FePtSi2 (space group P21), (001) surface, 4.7 Å film by rev-vdW-DF2 (remark: doubtful) -> E_vac − E_VBM 5.23 eV